Calculated properties

At the PET-OMAD-S (machine-learned potential) level, the (11-20) surface of Ba2Zn2SiSn [P-6m2] (9.0 Å film) shows a surface energy of 0.7 J m⁻².